| Crystal | System | Functional | Remark | Result |
|---|---|---|---|---|
| N2H4* on NH-precovered Mo(110), 7.1 NH nm⁻² | lateral cell area: 1.12 nm² | optB88-vdW//rev-vdW-DF2 | the same calculation in rev-vdW-DF2 missed its lab check on clean surfaces; the layer has a lower arrangement that the search missed; the search may have missed a lower arrangement of the layer | surface binding energy of the adsorbate, Eb (negative if bound) -1.05 eV; adsorption energy difference from the bare surface (positive if weaker) 0.67 eV |
| HI adsorbed on bare Si(100), with buckled dimers (p(2×2)) | coverage 0.85 per nm², intact | ωB97M-V//r2SCAN+rVV10 | the same calculation in r2SCAN+rVV10 missed its lab check; at best metastable, as a reacted form is lower in r2SCAN+rVV10 | adsorption energy, negative when adsorption is favourable -0.24 eV |
| ZrCp(NMe2)3 adsorbed on Si0.5Ge0.5(100)-(2×1), with one H on each dimer atom | coverage 0.82 × 10¹⁴ cm⁻², molecular state | r2SCAN+rVV10 | not checked against measurements; one random arrangement of the alloy | adsorption energy, negative when adsorption is favourable -0.70 eV |
| SiH3Cl adsorbate on non-crystalline Al2O3 with an areal density of 7.2 OH groups per nm² | coverage 0.90 × 10¹⁴ cm⁻², molecular state | HSE06-D3//r2SCAN+rVV10 | not checked against measurements; one small patch, and a learned potential made the glass; the surface is metastable, as it has a lower form; a bond of the surface opens | adsorption energy, negative when adsorption is favourable -1.18 eV |
| AlMe2Cl adsorbed on amorphous SiO2 with 4.1 Si-CH3 per nm² | coverage 0.69 per nm², intact | rev-vdW-DF2//r2SCAN+rVV10 | not checked against measurements; one small patch, and a learned potential made the glass; counts from the monomer, though the vapour can be largely dimers | adsorption energy, negative when adsorption is favourable -0.87 eV |
| trisilylamine adsorbed on AlN(0001), with NH2 on three in four of the top Al atoms and NH3 on the rest | coverage 1.00 × 10¹⁴ cm⁻², molecular state | HSE06-D3//r2SCAN+rVV10 | not checked against measurements; the slab has an unscreened polarization field | adsorption energy, negative when adsorption is favourable -0.61 eV |
| aniline adsorbed on bare anatase TiO2(101) | coverage 0.86 × 10¹⁴ cm⁻², molecular state | RPA@PBEsol//r2SCAN+rVV10 | - | adsorption energy, negative when adsorption is favourable -1.35 eV |
| atomic S adsorbed on bare TiN(100) | coverage 0.86 per nm² | RPBE | the same calculation in r2SCAN+rVV10 missed its lab check; a bond of the surface opens | adsorption energy, negative when adsorption is favourable -3.70 eV |
| trisilylamine adsorbed on bare amorphous InGaZnO4 | coverage 0.86 per nm², intact | rev-vdW-DF2//r2SCAN+rVV10 | not checked against measurements; one small patch, and a learned potential made the glass; at best metastable, as a reacted form is lower in r2SCAN+rVV10 | adsorption energy, negative when adsorption is favourable -1.50 eV |
| Al(dmap)(CH3)2 adsorbed on Cu(111) | dmap: 1-dimethylamino-2-propoxide | optB88-vdW//rev-vdW-DF2 | the same calculation in rev-vdW-DF2 missed its lab check | surface binding energy of the adsorbate, Eb (negative if bound) -1.13 eV; formation energy with Al(s), CH4(g), H2O(g), NH3(g) and H2(g) as reference species 2.77 eV |
| HCl adsorbed on Si-terminated CoSi2(111) precovered with 16.1 Si per nm² | 1.12 nm² cell | RPBE//rev-vdW-DF2 | the same calculation in rev-vdW-DF2 missed its lab check on clean surfaces | surface binding energy of the adsorbate, Eb (negative if bound) 0.04 eV; adsorption energy difference from the bare surface (positive if weaker) 0.04 eV |
| acetylacetone (enol) adsorbed on bare monoclinic HfO2(-111) | coverage 0.76 × 10¹⁴ cm⁻², molecular state | RPBE-D3//r2SCAN+rVV10 | at best metastable, as a reacted form is lower in r2SCAN+rVV10 | adsorption energy, negative when adsorption is favourable -1.23 eV |
| B2H6/wz-ZnO(10-10), hydroxylated (terminal OH: 3.0 nm⁻², bridging OH: 3.0 nm⁻², H2O: 3.0 nm⁻²) | coverage 0.75 × 10¹⁴ cm⁻², molecular state | rev-vdW-DF2//r2SCAN+rVV10 | not checked against measurements; at best metastable, as a reacted form is lower in r2SCAN+rVV10 | adsorption energy, negative when adsorption is favourable -0.28 eV |
| adsorbed H2O on Al/Rh-terminated RhAl(110) | - | optB88-vdW//rev-vdW-DF2 | the same calculation in rev-vdW-DF2 missed its lab check | surface binding energy of the adsorbate, Eb (negative if bound) -0.55 eV |
| atomic O adsorbed on β-Si3N4(0001) with 6.0 Si-H and 6.0 NH per nm² | adsorbate density 0.67 nm^-2 | rev-vdW-DF2//r2SCAN+rVV10 | not checked against measurements; at best metastable, as a reacted form is lower in r2SCAN+rVV10; a bond of the surface opens | adsorption energy, negative when adsorption is favourable -2.94 eV; E(adsorbate/surface) − E(surface) − ½E(O2) 0.14 eV |
| O2 adsorbed on Ru(0001) precovered with 1.3 dmpd per nm² | 1.59 nm² cell, dmpd: 2,4-dimethylpentadienyl | rev-vdW-DF2 | this method missed its lab check on clean surfaces; an adsorbed state may be short-lived; only a state on top of the layer, and a chemisorbed one may have been missed | surface binding energy of the adsorbate, Eb (negative if bound) -0.25 eV |